Calculated properties

At the r²SCAN level, Fe$_7$Ni$_5$(112) (P4/mmm) shows a surface energy per unit area of 2.47 J/m^2.
At the r2SCAN+rVV10 level, In$_4$S$_9$Sb$_2$ (P$\bar{3}$c1) shows a bulk modulus of 79 GPa.
At the r2SCAN+rVV10 level, the (210) surface of NaSr2AlP3 (C2/m) shows a surface energy per unit area of 0.86 J/m^2.
According to r²SCAN, ZrNb4 (C2/m) has a width of the hyperbolic energy window of 0.00 eV, a CIE 1976 a,b chroma of 3, a color coordinate L* of 77.8, a CIELAB red–green component of 3, a yellowness (b*) of 0.0 and a minimum plasma energy over polarizations of 5.93 eV.
At the G₀W₀@r2SCAN level, SrAlSiN3 (Cc) shows an offset of the lowest direct bandgap above the fundamental bandgap in one-shot GW before excitonic corrections of 0.09 eV.
At the r2SCAN, for the best-conducting or the mean polarisation level, Ag$_2$NaTe$_2$ (P$\bar{3}$m1) shows a lowest plasmon energy ħω_p (highest-conductivity or averaged polarization) of 1.89 eV.
At the r2SCAN, of the electrons alone, at long wavelengths level, K6PbSe4 (P63mc) shows a refractive index anisotropy (Δn) of 0.013 and a refraction index of 1.987.
At the r2SCAN+rVV10 level, MgS$_2$Zn (I$\bar{4}$2d) shows a V/N of 20.9 Å³ per atom.
According to r²SCAN, MnRuGe (C2/m) has a maximum magnetic moment on an individual atom of 3.65 μB, a μ$_{0M}$ of 0.09 T, a magnitude of the spin polarisation of the Fermi-level density of states of 23 % and an energy gain of the FM state over the most stable alternative spin configuration of -26 meV per magnetic atom.
According to r²SCAN, In$_4$MgSc$_3$ (I4/mmm) (remark: the magnetic order is undecided) has a total magnetic moment per atom of 0.12 μB per atom.
According to r2SCAN+rVV10, without spin-orbit coupling, averaged at 300 K, over all directions, Cu2InAlSe4 (I-4) has an average hole effective mass of 0.99 m_e.
According to r²SCAN, SrC6 (P63/mmc) has a total magnetic moment per atom of 0.00 μB per atom.
According to r²SCAN, As$_2$RhSr (Cmcm) has a total magnetic moment per atom of 0.00 μB per atom.
According to r2SCAN with the coupling to phonons, ZrNbGa (P63/mmc) (spin-orbit: if heavy) has a γ (r2SCAN, with SOC correction if any) of 4.17 mJ/(mol K²).
According to r²SCAN, L12 AgPt$_3$ has a transport spin polarisation P$_t$ (negative for minority spin) of 0.00 %, a smallest principal plasma frequency of 6.48 eV, an intraband plasma frequency maximised over crystal directions of 6.48 eV, a ρλ of 7.1 10⁻¹⁶ Ω m², a resistivity × electron MFP, best axis of 7.1 10⁻¹⁶ Ω m² and a (ρλ)_max (worst axis) of 7.1 10⁻¹⁶ Ω m².
At the r2SCAN+rVV10 level, K$_2$O$_9$Ti$_4$ (C2/m) shows an enthalpy of formation of -3.16 eV per atom.
At the G₀W₀@r2SCAN (with r2SCAN's spin-orbit coupling added) level, cubic O$_2$Zn shows a minimum vertical band gap from one-shot GW with spin-orbit coupling of 5.28 eV and a calculated difference between the direct and fundamental band gaps (G0W0+SOC) of 0.17 eV.
According to r²SCAN, wurtzite CdO has a mass density of 6.57 g/cc, an E$_{compound}$ − E$_{competing}$ phases of 76 meV atom⁻¹ and a cohesive energy of 3.12 eV per atom. In the lab, CdO (Fm-3m) shows a density of 8.15 g/cm³ (293 K, crystalline). In the lab, CdO (rock salt, Fm-3m) shows a cohesive energy of 147.5 kcal/mol, or 3.198 eV per atom.
According to Boltzmann equation in r2SCAN, with As's mass set to 31, chalcopyrite As$_2$MgSi (I$\bar{4}$2d) (temperature: 300, mass of: As, mass: 31.0) has a κ$_l$,avg (300 K, BTE, r2SCAN, mass of one element modified) of 22.12 W/m-K, a largest principal value of the r2SCAN BTE lattice thermal conductivity tensor at 300 K with the mass of one element artificially altered of 22.17 W/m-K, a lattice thermal conductivity along the least conductive direction at 300 K (BTE, r2SCAN, one element's atomic mass modified) of 22.09 W/m-K, a lattice thermal conductivity anisotropy κ$_{max}$/κ$_{min}$ at 300 K with one element's mass changed (BTE, r2SCAN) of 1.00, a mean phonon thermal conductivity of the isotopically pure crystal at 300 K from the Boltzmann transport equation in r2SCAN, with the mass of one element altered of 22.57 W/m-K and a mean phonon Γ/ω at 300 K (r2SCAN BTE, atomic mass of one species altered) of 0.65 %.
According to r2SCAN+rVV10, AlLa$_3$S$_6$(221) (Cmc2$_1$) has a surface energy per unit area of 0.70 J/m^2.
According to r²SCAN, La5S4Br (R-3m) has a first peak position above the first inflection point of 2.6 eV.
According to HSE, AsCdGeP (I2$_1$2$_1$2$_1$) has a BTE-calculated κ$_{latt}$ in the direction of easiest heat flow at 300 K (DFT-HSE06) of 9.72 W/m-K and a κ$_L$ enhancement of the isotopically pure crystal over natural abundance at 300 K in HSE06 of 1.92 %.
At the Meep, on r2SCAN level, CuGe$_2$Hf (P4/nmm) shows an extinction ratio of the wire-grid polariser at a wavelength of 248 nm of 31.8 dB and a wire-grid transmission for the passed polarisation at 248 nm of 48 %.
At the Boltzmann equation in PET-MAD, on a structure that the potential relaxed and DFT didn't level, CdIn$_4$SSb$_4$ (R3m) (temperature: 300) (remark: without scattering by electrons) shows an average κ$_L$ at 300 K (MLIP, BTE) of 4.08 W/m-K, a lattice thermal conductivity along the most conductive direction at 300 K from the Boltzmann transport equation with a machine-learned potential of 4.11 W/m-K, a LTC in the most thermally resistive direction at 300 K from the phonon Boltzmann equation with MLIP force constants of 4.06 W/m-K, a ratio of maximum to minimum directional lattice thermal conductivity at 300 K from the Boltzmann transport equation with a machine learning interatomic potential of 1.01, an isotopically pure mean κ$_L$ at 300 K (MLIP, BTE) of 4.09 W/m-K and a 300 K lattice thermal conductivity (LTC) along a from the Peierls–Boltzmann equation using a machine-learned potential of 4.06 W/m-K.